| Crystal | Symmetry | Case | Functional | Remark | Result |
|---|---|---|---|---|---|
| Si dangling bond (backed by three N) with added H near the interface of SiO2 on Si3N4 (model 2) | - | at a depth of 2.4 Å in amorphous Si₃N₄ from interface 2 | HISS | one site in one model; shallow levels aren't counted; a lower structure may be missing | charge state stable throughout the band gap of amorphous Si₃N₄ 0.00 e |
| gaseous PO2(OH) | - | name: hydroxodioxophosphorus | binary-encounter-Bethe (BEB) theory on Hartree-Fock orbitals with an ωB97M-V threshold | not checked against measurements | peak electron-impact TICS 6.54 Å²; electron energy at the ionization cross section maximum 98 eV |
| dissociation of adsorbed N₂H₄ into adsorbed NH₂NH and H on (CH₃)₃CN-precovered Mo(110) (1.7 (CH₃)₃CN per nm²) | - | in-plane cell area 1.75 nm² | harmonic transition-state theory on optB88-vdW//rev-vdW-DF2 | the same calculation in rev-vdW-DF2 missed its lab check on clean surfaces' barriers | decadic logarithm of the forward rate coefficient in s⁻¹ at 200 °C 8.4; decadic logarithm of the forward rate coefficient in s⁻¹ at 300 °C 9.2; decadic logarithm of the forward rate coefficient in s⁻¹ at 400 °C 9.7; log10 of the reverse rate coefficient in s⁻¹ per surface site at 300 °C, for unit coverages of the reacting species -3.3 |
| 4H-SiC | #186 | Ge substitutional on C, 4H, C(h) site, neutral defect, directionally averaged | r²SCAN + T-matrix and Boltzmann transport | this method missed its lab check; rough, as it's largely extrapolated to long waves | κ_lat(300 K) at a defect concentration of 1×10²¹ cm⁻³ 73.4 W m⁻¹ K⁻¹ |
| free-standing (001) slab of polar orthorhombic (Pca21) Hf₀.₅Zr₀.₅O₂ with 6 cation layers | - | polar axis c, Hf and Zr in alternate planes, 1×2 cell, with 2 × (OH⁻ added on the positive face and H⁺ added on the negative face), doped with 1 Sr for Hf and 1 O vacancy per 53 Å² cell, dopants in the outermost cation layer at the polarization's positive face | PBEsol on r²SCAN+rVV10 geometries | not checked against measurements; includes a lasting rearrangement of the host | solution energy E_sol referenced to NaCl-type SrO and monoclinic HfO₂ -1.283 eV per Sr |
| amorphous In-Ga oxide (In:Ga = 1:2) | - | O atom (bonded to 1 In and 2 Ga; 3.57 Å from the defect) at interstitial H (charge -1; as a hydroxyl; nearest metals Ga at 2.3 Å, Ga at 2.6 Å, Ga at 2.7 Å, In at 2.8 Å and Ga at 3.1 Å) | r2SCAN | not checked against measurements; a learned potential made the glass; metals trap two of the electrons, and in HSE06 such forms are almost never as stable as charge +1; includes a lasting rearrangement of the glass; without the cell's charged background, about 0.2 eV higher per unit of positive charge; with the core hole its sign may differ | initial-state contribution to the O 1s binding energy shift from the average over O atoms in the defect-free film -0.49 eV; initial-state O 1s core-level binding energy shift relative to the same atom in the defect-free structure -0.38 eV |
| Al | #225 | brittle cleavage on a (111) plane containing an interstitial hydrogen layer, Γ_H = 3.63 nm⁻² (1 per 4 primitive 2D cells), cell charge q = 0, cleaved between atomic planes spaced by 2.30 Å | PBEsol on rescaled r²SCAN geometries | - | segregation energy per H atom from the bulk to the relaxed fracture surface (negative for an embrittler) -0.52 eV; relaxed (W_sep − W_sep,pure)/W_sep,pure -15.4 % |
| Nb | #229 | Ru dissolved | PBEsol on r²SCAN geometries | the same calculation in r2SCAN missed its lab check on differences between solutes | equilibrium vacancy-mechanism diffusion activation energy Q, measured from its lowest-energy site 4.39 eV |
| N_O in amorphous In-Ga-Zn-O (In:Ga:Zn = 3:1:2) | - | O site coordinated by one Ga (1.88 Å), one Zn (1.98 Å) and two In (2.11, 2.27 Å) in the pristine host, Fermi level at CBM, relative to ½N₂ and ½O₂ | HSE06 | a learned potential made the glass; not checked against measurements, and a related check on crystals missed; a single hole may be bound too weakly; one site in one model; may include the glass's own relaxation; a lower form of another sort isn't counted | formation energy at charge 0 4.86 eV |
| TiN(100) (clean surface) | - | reaction [C2H5O]* + MoCl5 → Cl* + [C2H5O]MoCl4 at a full inhibitor layer of ethanol (bound by EtOH → C2H5O* + ½ H2; 6.7 per nm²), surface cell area 1.78 nm², p = 10 Pa | transition-state theory on r²SCAN+rVV10 | not checked against measurements; each molecule is taken to wait as the bound ion; from a constrained structure, not a true saddle; the adsorbed precursor is ionized, so this holds only at about one per cell; the separated products may be too high; with estimated vibrations | log10 of the site-normalized net reaction rate in s⁻¹ at 250 °C, with competing channels neglected -5.2; log10 of the site-normalized net reaction rate in s⁻¹ at 400 °C, with competing channels neglected -3.6; log10 of the site-normalized net reaction rate in s⁻¹ at 550 °C, with competing channels neglected -3.3 |
| non-crystalline InGaZnO₄ | - | O atom (bonded to 1 In and 2 Ga; 2.07 Å from the defect) at an O vacancy holding two H (charge +2; as one H on metal and a hydroxyl; the missing O was bonded to 1 Ga and 3 Zn; nearest metals Zn at 1.8 Å, Zn at 1.9 Å, Zn at 2.7 Å, Ga at 3.1 Å and In at 3.4 Å) | HSE06 on r²SCAN geometries | such values missed their lab check; a learned potential made the glass | nuclear quadrupole coupling constant C_Q of ¹⁷O 5.41 MHz |
| transition state of the gas-phase reaction Si(CH3)3(NHSi(CH3)3) + Si(OH)(OSiH3)3 → Si(CH3)3(OSi(OSiH3)3) + Si(CH3)3(NH2) | - | singlet path; second reactant: a molecular model of a lone silanol; surface modeled: silica | ωB97X-D3(BJ) | - | unsigned imaginary frequency νi 152 cm⁻¹; net charge of the first reactant fragment from Hirshfeld population analysis 0.38 e |